When CaYB₈ (Cmmm) is calculated with DFT (r2SCAN), the bulk modulus K is 167 GPa.
We ran DFT (PBE) on LuNbNS (P6₃mc) and found that its bulk modulus K is 164 GPa.
We ran r²SCAN+rVV10 on HgAsO3 (P-31m) and found that its bulk modulus K is 106 GPa.
When CaCu₂Si₂ (I4/mmm) (no spin) is calculated with DFT (r2SCAN), the bulk modulus K is 101 GPa. Measurements on CaCu2Si2 (I4/mmm) find a bulk modulus of 93 GPa.
When IrGe (Pnma) is calculated with DFT (r2SCAN), the bulk modulus K is 186 GPa.
We ran DFT (r2SCAN) on YbMg2B6 (P6/mmm) and found that its bulk modulus K is 149 GPa.
When Pd₆CuZn₂Tl (P4/nmm) is calculated with DFT (r2SCAN), the bulk modulus K is 156 GPa.
When ordered PbTe₀.₅Se₀.₅ (R3̄m) is calculated with r²SCAN+rVV10, the bulk modulus K is 49 GPa.